Calculated properties

tetragonal Hf1 O6 Pb2 Ti1 (space group P4/mmm)
functional: PBE
directionally averaged hole effective mass (harmonic mean): 0.415 mₑ